Relaxed structures from a DFT study of interstitial As in MgZnSe2 (P-4m2)

They can include metastable forms and reference structures, such as a clean host or a free molecule. Learned potentials proposed many of the starting structures, and made any amorphous part.

A periodic cell (AsMg12Se24Zn12, charge +2, net moment 1 μB), relaxed in HSE06 with forces of up to 0.13 eV/Å left:
49
Lattice="-4.0806 -8.1612 -5.8158 4.0806 -8.1612 5.8158 -8.1612 4.0806 5.8158" pbc="T T T"
Se -4.118 -6.143 -4.041
Zn -1.99 -10.197 -2.751
Zn -1.956 -6.082 -2.76
Zn -6.263 -6.133 -2.726
Se -2.049 -12.29 -1.489
Se -2.026 -8.134 -1.463
Se -6.178 -8.165 -1.392
Se -6.135 -4.064 -1.442
Se -2.065 -4.026 -1.447
Mg -0.018 -12.371 0.006
Mg -4.085 -12.241 0.027
Mg -4.066 -8.083 0.013
Mg -0.021 -3.943 0.019
Mg -8.213 -8.153 0.091
Mg -0.016 -8.164 0.07
Mg -8.141 -4.072 0.135
Mg -4.103 -4.103 0.076
As -11.718 -4.05 0.536
Se -3.975 -10.151 1.436
Se -0.078 -10.293 1.464
Se -0.095 -6.035 1.464
Se -8.203 -6.135 1.598
Se -4.128 -6.118 1.588
Se -4.137 -2.07 1.591
Se -8.187 -1.99 1.57
Se -0.058 -1.97 1.745
Zn -5.921 -10.053 2.822
Zn 1.862 -10.286 2.875
Zn -2.079 -6.124 2.922
Zn 1.839 -6.072 2.893
Zn -2.047 -10.219 2.952
Zn -6.153 -6.116 2.964
Zn -6.168 -2.061 2.973
Zn -2.206 -2.007 3.053
Se -5.721 -12.264 3.992
Se 1.902 -8.185 4.216
Se -6.129 -8.174 4.34
Se -2.036 -8.162 4.306
Se -6.168 -4.089 4.349
Se -2.026 -4.094 4.318
Se -6.135 -0.007 4.352
Mg -4.087 -4.097 5.742
Mg -4.064 -8.175 5.811
Mg -0.037 -8.263 5.851
Se 0.116 -6.191 7.248
Se -4.072 -6.102 7.404
Se -4.088 -2.103 7.422
Zn -1.842 -6.303 8.634
Mg -3.997 -4.104 9.09

A periodic cell (AsMg12Se24Zn12, charge +1), relaxed in HSE06 with forces of up to 0.11 eV/Å left:
49
Lattice="-4.0806 -8.1612 -5.8158 4.0806 -8.1612 5.8158 -8.1612 4.0806 5.8158" pbc="T T T"
Se -3.745 -6.35 -4.33
As -5 -6.39 -2.247
Se -5.924 -8.536 -1.567
Se -1.98 -12.297 -1.528
Se -1.898 -8.246 -1.548
Se -1.994 -4.107 -1.517
Mg -8.065 -8.162 -0.081
Mg -4.113 -4.191 -0.125
Mg 0.01 -12.314 0.046
Mg -3.911 -8.172 -0.011
Mg -8.309 -4.004 0.128
Se 0.16 -2.153 1.444
Se -4.018 -2.083 1.356
Se -0.032 -10.261 1.537
Se -4.075 -10.194 1.5
Se 0.058 -6.171 1.459
Se -8.059 -6.146 1.452
Se -4.056 -6.14 1.485
Se -8.003 -1.957 1.542
Zn -1.964 -2.241 2.606
Zn -1.99 -6.074 2.812
Zn -2.877 -13.446 2.853
Zn -6.122 -10.18 2.875
Zn 1.99 -10.231 2.922
Zn -2.069 -9.929 2.851
Zn -10.061 -6.198 2.881
Zn -6.058 -6.146 2.905
Zn -5.945 -2.063 2.864
Zn -9.903 -2.077 2.998
Se -6.119 -12.241 4.245
Se -6.055 -4.09 4.245
Se -2.072 -4.068 4.183
Se -6.004 0.006 4.21
Se -6.141 -8.184 4.305
Se 2.044 -8.162 4.258
Se -2.034 -7.997 4.291
Se -2.222 -11.766 4.457
Mg -0.034 -3.925 5.628
Mg -8.046 -0.091 5.726
Mg -8.159 3.899 5.712
Mg -4.08 -8.137 5.784
Mg 0.024 -8.148 5.765
Mg -8.045 -4.16 5.809
Mg -4.05 -4.076 5.78
Se -0.345 -5.986 7.095
Se -4.203 -6.104 7.295
Se -4.044 -2.022 7.273
Zn -2.227 -6.114 8.694
Zn -6.078 -2.056 8.664

A periodic cell (AsMg12Se24Zn12, net moment 1 μB), relaxed in HSE06:
49
Lattice="-4.0806 -8.1612 -5.8158 4.0806 -8.1612 5.8158 -8.1612 4.0806 5.8158" pbc="T T T"
Zn -6.099 -6.05 -2.967
Zn -2.075 -10.121 -2.918
Se -2.015 -12.166 -1.558
Se -6.126 -4.022 -1.582
Se -2.05 -8.092 -1.523
Se -6.237 -8.044 -1.517
Se -1.985 -4.043 -1.547
Mg -4.089 -12.1 -0.127
Mg -4.128 -8.079 -0.074
Mg -8.193 -4.071 -0.107
Mg -4.061 -4.06 -0.095
Mg -0.01 -12.194 -0.001
Mg -0.023 -8.068 0.011
Mg -12.207 -4.103 -0.01
Mg -0.104 -4.009 0.189
Se -4.077 -10.107 1.446
Se -8.21 -2.045 1.426
Se -4.077 -2.023 1.425
Se 0.022 -14.259 1.487
Se 0.026 -10.143 1.504
Se -8.218 -6.067 1.481
Se -4.118 -6.067 1.47
Se -0.077 -6.101 1.637
Se -0.126 -1.936 1.673
Zn -6.139 -2.336 2.636
Zn -2.037 -10.143 2.842
Zn -6.098 -10.02 2.839
Zn -6.162 -6.173 2.83
Zn -2.134 -6.08 2.941
Zn 2.025 -6.08 2.932
Zn -10.194 -2.003 2.891
Zn -2.16 -1.952 2.986
Se -6.137 -11.992 4.222
Se -6.195 -4.213 4.244
Se -6.13 -8.096 4.299
Se -2.08 -8.141 4.277
Se 2.067 -8.135 4.296
Se -2.134 -4.021 4.305
As -6.351 1.335 4.617
Se -6.227 -1.034 4.678
Mg -0.013 -8.131 5.737
Mg -4.087 -8.117 5.802
Mg -4.186 -3.989 5.779
Mg -4.14 0 5.861
Se 0.119 -6.01 7.134
Se -4.092 -6.041 7.256
Se -4.086 -2.016 7.377
Zn -1.914 -5.751 8.358
Zn -6.088 -6.072 8.716

A periodic cell (AsMg12Se24Zn12, charge -1), relaxed in HSE06:
49
Lattice="-4.0806 -8.1612 -5.8158 4.0806 -8.1612 5.8158 -8.1612 4.0806 5.8158" pbc="T T T"
Zn -6.473 -6.096 -2.645
Se -1.984 -12.195 -1.611
Se -6.131 -8.176 -1.399
Se -1.947 -8.192 -1.38
Se -6.292 -4.029 -1.367
Se -2.021 -4.001 -1.358
Mg -3.934 -12.333 0.021
Mg -4.147 -4.036 0.023
Mg -4.036 -8.159 0.051
Mg -8.193 -8.122 0.072
Mg 0.015 -4.031 0.134
Mg -8.472 -3.917 0.071
Se -1.135 -14.258 1.141
Se -4.074 -10.252 1.482
Se -0.074 -10.3 1.538
Se -4.017 -6.079 1.501
Se 0.003 -6.139 1.547
Se -8.171 -6.014 1.475
Se -7.89 -1.996 1.624
Se -3.955 -2.018 1.565
Se 0.044 -1.934 1.554
Zn -6.153 -10.235 2.819
Zn -6.095 -6.041 2.799
Zn 1.949 -10.258 2.898
Zn -2.096 -10.23 2.944
Zn 2.046 -6.136 2.927
Zn -10.16 -6.049 2.908
Zn -2.02 -6.147 2.961
Zn -5.915 -2.022 3.015
Zn -1.949 -2.027 2.967
Zn -9.934 -2.001 3.214
Se -6.206 -12.324 4.109
Se -6.113 -8.109 4.062
Se 2.024 -8.218 4.233
Se -2.084 -8.19 4.335
Se -6.066 -4.099 4.323
Se -1.946 -4.093 4.332
Se -6.146 0.012 4.376
Mg -8.058 -8.197 5.742
Mg -8.135 -12.175 5.778
Mg -4.241 -8.277 5.789
Mg 0.026 -8.168 5.809
Mg -4.016 -4.139 5.809
Mg -8.067 -4.143 5.913
As -6.845 -10.174 6.917
Se -4.247 -6.21 7.256
Se -4.125 -2.073 7.282
Se -0.232 -6.184 7.358
Zn -2.265 -6.226 8.656

A periodic cell (AsMg12Se24Zn12, charge -3), relaxed in HSE06 with forces of up to 0.15 eV/Å left:
49
Lattice="-4.0806 -8.1612 -5.8158 4.0806 -8.1612 5.8158 -8.1612 4.0806 5.8158" pbc="T T T"
Zn -6.513 -6.121 -2.661
Se -2.03 -8.081 -1.578
Se -2.024 -4.104 -1.638
Se -1.99 -12.237 -1.493
Se -6.186 -8.234 -1.353
Se -6.304 -3.989 -1.406
Mg -4.081 -4.023 -0.153
Mg -4.039 -8.168 0.014
Mg -8.468 -3.79 -0.013
Mg -4.001 -12.286 0.09
Mg -8.132 -8.135 0.255
Se -3.974 -6.016 1.389
Se -8.193 -5.898 1.428
Se -0.033 -10.228 1.451
Se 0.004 -6.118 1.495
Se -3.85 -2.076 1.511
Se 0.099 -1.985 1.497
Se -4.154 -10.212 1.566
Se -7.653 -1.984 1.743
Se -0.54 -14.25 1.801
Zn -10.171 -2.013 2.528
Zn -6.082 -5.78 2.683
Zn -2.065 -10.234 2.856
Zn -10.126 -6.095 2.935
Zn -2.025 -6.133 2.917
Zn 2.03 -6.132 2.939
Zn -1.869 -2.019 2.94
Zn -5.751 -2.027 3.089
Zn -6.155 -10.241 3.29
Se -6.167 -7.741 3.945
Se -6.235 -12.699 4.034
Se -2.086 -8.189 4.269
Se 2.079 -8.188 4.291
Se -1.95 -4.091 4.332
Se -5.95 -4.041 4.418
Se -6.009 -0.048 4.47
Mg -4.312 -8.432 5.68
Mg -8.131 -4.085 5.742
Mg -7.993 -8.332 5.814
Mg 0.007 -8.241 5.754
Mg -8.183 0.036 5.777
Mg -8.024 -12.018 5.85
As -6.208 -10.17 5.856
Mg -3.943 -4.133 5.948
Se -4.223 -6.328 7.161
Se -0.159 -6.257 7.28
Se -4.044 -2.086 7.469
Zn -2.24 -6.485 8.549
Zn -6.145 -6.114 8.662

A periodic cell (AsMg12Se24Zn12, charge +5), relaxed in HSE06 with forces of up to 0.12 eV/Å left:
49
Lattice="-4.0806 -8.1612 -5.8158 4.0806 -8.1612 5.8158 -8.1612 4.0806 5.8158" pbc="T T T"
As -4.075 -8.183 -5.54
Zn -6.281 -6.189 -2.736
Se -2.095 -4.205 -1.452
Se -6.149 -4.113 -1.509
Se -2.079 -12.141 -1.403
Se -6.091 -8.196 -1.438
Se -2.023 -8.168 -1.38
Mg -8.169 -8.066 -0.063
Mg -0.025 -12.232 0.049
Mg -0.052 -4.13 0.016
Mg -4.157 -12.179 0.061
Mg -4.068 -8.171 0.103
Mg 0.041 -8.181 0.097
Mg -4.147 -4.142 0.056
Mg -7.994 -4.102 0.205
Se -4.121 -2.069 1.512
Se -8.154 -1.991 1.529
Se -0.008 -14.421 1.606
Se -4.063 -10.215 1.629
Se -0.004 -10.231 1.614
Se -8.145 -6.179 1.577
Se -4.083 -6.139 1.577
Se 0.025 -6.119 1.59
Se -0.004 -1.947 1.594
Zn -6.059 -9.729 2.791
Zn -6.09 -6.076 2.933
Zn -2.057 -6.112 2.908
Zn -6.131 -2.102 2.906
Zn -2.026 -10.196 3.017
Zn -10.007 -2.153 3.047
Zn -2.234 -1.982 2.982
Zn -10.009 -6.035 3.076
Se -1.955 -4.043 4.221
Se -1.936 -8.125 4.299
Se -6.194 -4.078 4.302
Se -6.146 -8.04 4.42
Se -6.171 -0.123 4.378
Se -6.291 -12.261 4.649
Se 2.241 -8.188 4.585
Mg -4.063 -4.059 5.538
Mg -4.003 -8.25 5.704
Mg -0.101 -8.139 5.989
Se -4.081 -6.118 7.294
Se -4.072 -2.022 7.321
Se -0.036 -6.052 7.404
Zn -2.019 -6.528 8.638
Zn -6.152 -6.484 8.653
Mg -4.016 -4.073 8.695
Zn -6.157 -1.669 8.664

A periodic cell (AsMg12Se24Zn12, charge -2, net moment 1 μB), relaxed in HSE06:
49
Lattice="-4.0806 -8.1612 -5.8158 4.0806 -8.1612 5.8158 -8.1612 4.0806 5.8158" pbc="T T T"
Zn -6.508 -6.09 -2.706
Se -1.9 -12.145 -1.755
Se -1.908 -8.132 -1.477
Se -6.067 -8.164 -1.434
Se -6.323 -4.022 -1.385
Se -2.025 -4.012 -1.435
Mg -3.965 -8.189 0.017
Mg -4.146 -4.046 -0.028
Mg -3.631 -12.528 0.093
Mg -8.107 -8.086 0.087
Mg -0.011 -3.999 0.111
Mg -8.557 -3.755 0.053
Se -1.286 -14.036 1.037
Se -4.027 -10.328 1.404
Se -8.108 -5.912 1.379
Se -0.068 -10.265 1.467
Se -3.94 -6.085 1.45
Se 0.008 -6.131 1.505
Se 0.089 -1.85 1.476
Se -3.814 -2.07 1.569
Se -7.611 -2.017 1.722
Zn -6.046 -5.998 2.71
Zn -6.116 -10.288 2.768
Zn -10.095 -5.988 2.804
Zn -2.082 -10.236 2.91
Zn 1.931 -10.22 2.868
Zn -1.982 -6.173 2.986
Zn -1.816 -2.073 2.992
Zn -9.796 -1.962 3.035
Zn -5.698 -2.036 3.124
Se -6.082 -8.089 3.902
Se -6.281 -12.373 4.059
Se 1.991 -8.179 4.214
Se -2.131 -8.226 4.348
Se -5.938 -4.154 4.348
Se -1.762 -4.138 4.374
Se -6.098 -0.005 4.46
Mg -7.982 -8.193 5.663
Mg -8.172 -11.971 5.787
Mg -4.384 -8.453 5.819
Mg -0.007 -8.209 5.819
Mg -3.87 -4.224 5.811
Mg -8.026 -4.114 5.831
As -6.496 -10.125 6.638
Se -4.292 -6.298 7.213
Se -4.083 -2.104 7.206
Se -0.355 -6.285 7.412
Zn -2.377 -6.312 8.687
Zn -6.083 -2.041 8.668

A periodic cell (AsMg12Se24Zn12, charge +4, net moment 1 μB), relaxed in HSE06 with forces of up to 0.13 eV/Å left:
49
Lattice="-4.0806 -8.1612 -5.8158 4.0806 -8.1612 5.8158 -8.1612 4.0806 5.8158" pbc="T T T"
As -4.098 -8.17 -5.587
Zn -6.216 -6.172 -2.757
Se -6.127 -4.1 -1.496
Se -2.065 -4.15 -1.458
Se -2.06 -12.193 -1.431
Se -6.093 -8.189 -1.44
Se -2.027 -8.172 -1.398
Mg -0.018 -12.257 0.049
Mg -8.159 -8.092 -0.027
Mg -0.021 -4.084 0.02
Mg -4.118 -12.201 0.061
Mg -4.07 -8.171 0.102
Mg 0.035 -8.175 0.077
Mg -4.115 -4.127 0.056
Mg -8.008 -4.094 0.179
Se -4.088 -2.064 1.534
Se -8.148 -2.001 1.547
Se 0.03 -14.376 1.635
Se -4.072 -10.219 1.616
Se -0.031 -10.233 1.577
Se -8.152 -6.165 1.574
Se -4.087 -6.133 1.574
Se -0.01 -6.104 1.551
Se 0.034 -1.963 1.613
Zn 1.956 -10.437 2.888
Zn -6.049 -9.923 2.907
Zn -6.099 -6.093 2.932
Zn -2.06 -6.116 2.913
Zn 1.944 -5.902 2.908
Zn -6.112 -2.078 2.918
Zn -2.04 -10.198 2.999
Zn -10.036 -2.121 3.047
Zn -2.165 -1.997 2.985
Zn -10.047 -6.064 3.06
Se -1.987 -8.135 4.308
Se -6.172 -4.079 4.304
Se -1.96 -4.061 4.255
Se 2.02 -8.172 4.363
Se -6.147 -8.079 4.397
Se -6.144 -0.079 4.365
Se -6.176 -12.244 4.494
Mg -4.059 -4.072 5.594
Mg -4.036 -8.232 5.75
Mg -0.118 -8.152 5.97
Se -4.068 -6.123 7.331
Se -4.078 -2.035 7.348
Se 0.004 -6.076 7.4
Zn -1.97 -6.355 8.741
Mg -4.074 -4.081 8.729

A periodic cell (AsMg12Se24Zn12, charge +5), relaxed in DD-RSH-CAM:
49
Lattice="-4.0806 -8.1612 -5.8158 4.0806 -8.1612 5.8158 -8.1612 4.0806 5.8158" pbc="T T T"
As -4.065 -8.189 -5.553
Zn -6.284 -6.189 -2.73
Se -6.152 -4.11 -1.495
Se -2.082 -12.144 -1.385
Se -6.091 -8.198 -1.421
Se -2.019 -8.167 -1.363
Se -2.1 -4.204 -1.432
Mg -8.164 -8.078 -0.052
Mg -0.026 -12.233 0.045
Mg -0.052 -4.125 0.009
Mg -4.16 -12.179 0.065
Mg -4.064 -8.171 0.102
Mg 0.043 -8.181 0.099
Mg -4.154 -4.145 0.059
Mg -7.993 -4.099 0.201
Se -4.119 -2.067 1.499
Se -8.156 -1.989 1.513
Se -0.007 -14.431 1.591
Se -4.062 -10.213 1.616
Se -0.009 -10.234 1.597
Se -8.151 -6.177 1.561
Se -4.088 -6.141 1.567
Se 0.019 -6.113 1.57
Se -0.001 -1.941 1.585
Zn -6.056 -9.722 2.792
Zn -6.096 -6.075 2.935
Zn -2.059 -6.112 2.907
Zn -6.131 -2.1 2.906
Zn -2.029 -10.196 3.016
Zn -2.235 -1.984 2.989
Zn -10.009 -6.036 3.081
Zn -10.005 -2.153 3.051
Se -1.958 -4.047 4.237
Se -1.939 -8.123 4.312
Se -6.19 -4.076 4.317
Se -6.141 -8.04 4.439
Se -6.162 -0.122 4.396
Se -6.287 -12.254 4.635
Se 2.245 -8.183 4.591
Mg -4.06 -4.062 5.542
Mg -4 -8.239 5.712
Mg -0.103 -8.141 5.984
Se -4.077 -6.104 7.291
Se -4.071 -2.038 7.317
Se -0.028 -6.059 7.387
Zn -6.158 -6.505 8.64
Zn -2.011 -6.534 8.637
Mg -4.024 -4.073 8.694
Zn -6.165 -1.651 8.652

A periodic cell (AsMg12Se24Zn12, charge +4, net moment 1 μB), relaxed in DD-RSH-CAM:
49
Lattice="-4.0806 -8.1612 -5.8158 4.0806 -8.1612 5.8158 -8.1612 4.0806 5.8158" pbc="T T T"
As -4.099 -8.169 -5.576
Zn -6.219 -6.175 -2.754
Se -6.128 -4.101 -1.485
Se -2.065 -12.192 -1.415
Se -6.093 -8.191 -1.423
Se -2.026 -8.171 -1.378
Se -2.071 -4.15 -1.441
Mg -0.022 -12.253 0.045
Mg -8.153 -8.102 -0.018
Mg -0.024 -4.087 0.012
Mg -4.122 -12.2 0.064
Mg -4.07 -8.171 0.103
Mg 0.035 -8.173 0.079
Mg -4.119 -4.128 0.059
Mg -8.009 -4.093 0.171
Se -0.016 -6.099 1.533
Se -4.087 -2.06 1.516
Se -8.146 -2.004 1.53
Se 0.038 -14.368 1.625
Se -4.071 -10.218 1.604
Se -0.036 -10.234 1.559
Se -8.153 -6.162 1.557
Se -4.091 -6.134 1.563
Se 0.04 -1.973 1.602
Zn 1.949 -10.451 2.879
Zn -6.045 -9.909 2.908
Zn -6.103 -6.092 2.934
Zn -2.062 -6.115 2.912
Zn 1.936 -5.888 2.898
Zn -6.109 -2.08 2.917
Zn -2.04 -10.198 2.999
Zn -2.168 -1.998 2.987
Zn -10.038 -6.062 3.067
Zn -10.025 -2.122 3.056
Se 2.02 -8.173 4.348
Se -1.991 -8.132 4.321
Se -6.17 -4.078 4.32
Se -1.961 -4.061 4.267
Se -6.142 -8.074 4.42
Se -6.136 -0.084 4.385
Se -6.198 -12.243 4.507
Mg -4.056 -4.073 5.595
Mg -4.032 -8.223 5.76
Mg -0.113 -8.154 5.956
Se -4.065 -6.111 7.327
Se -4.077 -2.047 7.343
Se 0.009 -6.083 7.38
Zn -1.961 -6.371 8.737
Mg -4.078 -4.081 8.722

A periodic cell (AsMg12Se24Zn12, charge +3), relaxed in DD-RSH-CAM with forces of up to 0.21 eV/Å left:
49
Lattice="-4.0806 -8.1612 -5.8158 4.0806 -8.1612 5.8158 -8.1612 4.0806 5.8158" pbc="T T T"
As -4.143 -8.158 -5.471
Se -3.932 -6.206 -4.103
Zn -6.159 -6.16 -2.761
Se -2.062 -12.3 -1.472
Se -6.128 -4.089 -1.468
Se -2.064 -4.042 -1.488
Se -6.086 -8.186 -1.422
Se -2.008 -8.17 -1.36
Mg -0.042 -12.397 0.005
Mg -8.122 -8.131 0.041
Mg -0.025 -3.928 -0.032
Mg -4.087 -12.23 0.05
Mg -4.067 -8.178 0.112
Mg 0.043 -8.164 0.099
Mg -4.088 -4.105 0.052
Mg -8.022 -4.088 0.182
Se -0.152 -10.327 1.412
Se -0.133 -5.991 1.385
Se -4.032 -2.031 1.51
Se -4.102 -10.243 1.6
Se -8.125 -6.157 1.588
Se -4.107 -6.121 1.555
Se -8.091 -2.007 1.575
Se 0.145 -1.96 1.687
Zn 1.815 -10.365 2.78
Zn 1.801 -5.976 2.788
Zn -2.069 -6.118 2.902
Zn -6.039 -2.063 2.94
Zn -2.053 -10.199 2.975
Zn -6.045 -9.992 2.976
Zn -6.09 -6.094 2.97
Zn -2.101 -2.008 2.987
Zn -9.999 -6.102 3.128
Zn -9.969 -2.077 3.123
Se 1.699 -8.172 3.974
Se -2.043 -8.138 4.316
Se -1.956 -4.074 4.278
Se -6.126 -8.098 4.433
Se -6.127 -4.068 4.357
Se -6.092 -0.055 4.401
Se -6.215 -12.243 4.576
Mg -4.016 -4.079 5.667
Mg -4.036 -8.199 5.824
Mg -0.047 -8.159 5.851
Se -4.038 -6.093 7.367
Se 0.058 -6.116 7.367
Se -4.069 -2.076 7.38
Zn -1.911 -6.324 8.757
Mg -4.184 -4.089 8.867

A periodic cell (AsMg12Se24Zn12, charge +2, net moment 1 μB), relaxed in DD-RSH-CAM with forces of up to 0.12 eV/Å left:
49
Lattice="-4.0806 -8.1612 -5.8158 4.0806 -8.1612 5.8158 -8.1612 4.0806 5.8158" pbc="T T T"
Se -4.122 -6.148 -4.051
Zn -1.954 -6.08 -2.76
Zn -1.989 -10.198 -2.749
Zn -6.269 -6.133 -2.723
Se -2.048 -12.291 -1.472
Se -2.027 -8.132 -1.452
Se -6.18 -8.165 -1.373
Se -6.132 -4.062 -1.426
Se -2.066 -4.025 -1.428
Mg -0.019 -12.373 0.009
Mg -4.085 -12.242 0.027
Mg -4.066 -8.083 0.012
Mg -0.022 -3.942 0.021
Mg -8.212 -8.163 0.101
Mg -0.018 -8.164 0.069
Mg -8.146 -4.072 0.122
Mg -4.104 -4.102 0.079
As -11.72 -4.048 0.539
Se -0.083 -10.294 1.446
Se -3.971 -10.151 1.417
Se -0.098 -6.034 1.445
Se -8.189 -1.993 1.549
Se -8.206 -6.132 1.577
Se -4.129 -6.119 1.574
Se -4.138 -2.066 1.574
Se -0.06 -1.964 1.734
Zn -5.914 -10.043 2.819
Zn 1.856 -10.292 2.873
Zn -2.078 -6.126 2.923
Zn 1.834 -6.069 2.891
Zn -2.048 -10.218 2.953
Zn -6.156 -6.116 2.963
Zn -6.17 -2.061 2.971
Zn -2.21 -2.006 3.055
Se -5.723 -12.266 3.981
Se 1.917 -8.187 4.219
Se -2.039 -8.162 4.326
Se -2.026 -4.096 4.333
Se -6.127 -8.172 4.362
Se -6.167 -4.089 4.364
Se -6.132 -0.009 4.374
Mg -4.086 -4.097 5.744
Mg -0.027 -8.264 5.84
Mg -4.063 -8.164 5.821
Se 0.122 -6.194 7.225
Se -4.071 -6.089 7.406
Se -4.087 -2.116 7.423
Zn -1.834 -6.314 8.629
Mg -3.994 -4.104 9.092

A periodic cell (AsMg12Se24Zn12, charge +1), relaxed in DD-RSH-CAM:
49
Lattice="-4.0806 -8.1612 -5.8158 4.0806 -8.1612 5.8158 -8.1612 4.0806 5.8158" pbc="T T T"
Se -3.755 -6.359 -4.345
As -5.001 -6.396 -2.266
Se -5.918 -8.523 -1.559
Se -1.984 -12.301 -1.51
Se -1.892 -8.257 -1.532
Se -1.994 -4.1 -1.499
Mg -8.062 -8.159 -0.082
Mg -4.116 -4.192 -0.124
Mg 0.009 -12.317 0.047
Mg -3.907 -8.177 -0.012
Mg -8.308 -3.994 0.136
Se -4.023 -2.082 1.341
Se 0.059 -6.175 1.446
Se -8.057 -6.142 1.435
Se 0.164 -2.16 1.428
Se -0.032 -10.266 1.523
Se -4.07 -10.203 1.485
Se -4.061 -6.147 1.473
Se -8.021 -1.949 1.538
Zn -1.964 -2.232 2.601
Zn -1.992 -6.066 2.811
Zn -2.89 -13.411 2.867
Zn -6.118 -10.184 2.873
Zn 1.989 -10.228 2.921
Zn -2.066 -9.928 2.857
Zn -10.058 -6.206 2.879
Zn -6.063 -6.152 2.909
Zn -5.953 -2.063 2.862
Zn -9.919 -2.077 3.009
Se -2.077 -4.054 4.193
Se -6 0.005 4.221
Se -6.111 -12.245 4.256
Se -6.14 -8.193 4.324
Se 2.048 -8.158 4.271
Se -2.036 -7.99 4.302
Se -6.057 -4.092 4.256
Se -2.222 -11.744 4.491
Mg -0.039 -3.936 5.627
Mg -8.041 -0.095 5.725
Mg -8.153 3.892 5.708
Mg 0.022 -8.151 5.76
Mg -4.077 -8.136 5.784
Mg -8.043 -4.165 5.81
Mg -4.052 -4.077 5.778
Se -0.327 -5.997 7.085
Se -4.203 -6.103 7.28
Se -4.038 -2.021 7.252
Zn -2.221 -6.119 8.684
Zn -6.075 -2.054 8.66

A periodic cell (AsMg12Se24Zn12, net moment 1 μB), relaxed in DD-RSH-CAM with forces of up to 0.12 eV/Å left:
49
Lattice="-4.0806 -8.1612 -5.8158 4.0806 -8.1612 5.8158 -8.1612 4.0806 5.8158" pbc="T T T"
Zn -6.098 -6.052 -2.966
Zn -2.074 -10.119 -2.918
Se -6.125 -4.022 -1.567
Se -2.012 -12.165 -1.546
Se -2.049 -8.091 -1.508
Se -6.235 -8.043 -1.5
Se -1.983 -4.043 -1.529
Mg -4.085 -12.1 -0.131
Mg -4.126 -8.078 -0.074
Mg -8.192 -4.068 -0.107
Mg -4.06 -4.058 -0.096
Mg -0.009 -12.194 0
Mg -0.025 -8.069 0.014
Mg -12.211 -4.104 -0.006
Mg -0.103 -4.011 0.193
Se -4.076 -10.108 1.43
Se -8.211 -2.043 1.412
Se -4.075 -2.021 1.407
Se 0.022 -14.258 1.473
Se 0.025 -10.145 1.491
Se -8.219 -6.068 1.461
Se -4.12 -6.064 1.454
Se -0.082 -6.104 1.631
Se -0.13 -1.936 1.667
Zn -6.138 -2.334 2.635
Zn -2.038 -10.144 2.842
Zn -6.093 -10.026 2.844
Zn -6.163 -6.171 2.831
Zn -2.141 -6.081 2.945
Zn 2.025 -6.081 2.933
Zn -10.194 -2.001 2.891
Zn -2.166 -1.951 2.989
Se -6.14 -12.001 4.241
Se -6.13 -8.096 4.314
Se -2.079 -8.143 4.293
Se 2.068 -8.137 4.309
Se -6.196 -4.208 4.261
Se -2.132 -4.02 4.321
As -6.361 1.331 4.612
Se -6.225 -1.018 4.679
Mg -0.011 -8.132 5.734
Mg -4.088 -8.118 5.8
Mg -4.185 -3.991 5.779
Mg -4.139 -0.006 5.861
Se 0.129 -6.012 7.111
Se -4.096 -6.044 7.24
Se -4.081 -2.021 7.369
Zn -1.91 -5.739 8.339
Zn -6.089 -6.074 8.717

A periodic cell (AsMg12Se24Zn12, charge -1), relaxed in DD-RSH-CAM with forces of up to 0.12 eV/Å left:
49
Lattice="-4.0806 -8.1612 -5.8158 4.0806 -8.1612 5.8158 -8.1612 4.0806 5.8158" pbc="T T T"
Zn -6.474 -6.095 -2.641
Se -1.986 -12.191 -1.602
Se -6.13 -8.177 -1.384
Se -1.948 -8.197 -1.358
Se -6.288 -4.025 -1.352
Se -2.021 -3.996 -1.335
Mg -3.934 -12.331 0.02
Mg -4.148 -4.036 0.026
Mg -4.037 -8.16 0.054
Mg -8.192 -8.124 0.074
Mg 0.017 -4.031 0.137
Mg -8.471 -3.919 0.068
Se -1.119 -14.257 1.144
Se -4.074 -10.253 1.469
Se -0.074 -10.3 1.52
Se -4.017 -6.08 1.487
Se 0.004 -6.139 1.534
Se -8.173 -6.016 1.459
Se 0.042 -1.933 1.537
Se -7.899 -1.994 1.606
Se -3.958 -2.017 1.552
Zn -6.152 -10.235 2.82
Zn -6.097 -6.034 2.796
Zn 1.948 -10.264 2.894
Zn -2.094 -10.231 2.942
Zn 2.047 -6.137 2.928
Zn -10.163 -6.044 2.906
Zn -2.021 -6.148 2.961
Zn -5.922 -2.021 3.013
Zn -1.949 -2.026 2.966
Zn -9.929 -2 3.23
Se -6.204 -12.329 4.117
Se -6.112 -8.104 4.069
Se 2.021 -8.224 4.241
Se -2.084 -8.191 4.348
Se -6.068 -4.097 4.338
Se -1.947 -4.093 4.345
Se -6.145 0.01 4.393
Mg -8.058 -8.198 5.738
Mg -8.136 -12.173 5.774
Mg -4.241 -8.273 5.785
Mg 0.025 -8.171 5.808
Mg -4.016 -4.138 5.808
Mg -8.066 -4.143 5.915
As -6.849 -10.174 6.918
Se -4.248 -6.207 7.239
Se -0.227 -6.183 7.34
Se -4.125 -2.074 7.268
Zn -2.263 -6.233 8.653
